Computed values

According to r²SCAN, Re at the Y position in YAl$_{3}$N$_{4}$ (yttrium aluminum nitride) (space group #8) (an ordered alloy) has a rhenium Bader net charge at a total defect charge of +4 of 2.30 e, a rhenium Bader net charge at a total defect charge of +3 of 2.08 e, a rhenium Bader net charge at a total defect charge of +2 of 1.84 e and a rhenium Bader net charge at a total defect charge of +1 of 1.53 e.
At the r²SCAN+rVV10 level, Re at the Al position in Al$_{4}$Sb$_{3}$As (space group #215) (an ordered alloy) (remark: this charge state isn't settled) shows a rhenium Bader net charge at a total defect charge of +1 of 0.17 e.
At the r²SCAN level, Re at the B position in zinc-blende BP shows a rhenium Bader net charge at a total defect charge of +1 of 0.40 e and a rhenium Bader net charge at a total defect charge of 0 of 0.26 e.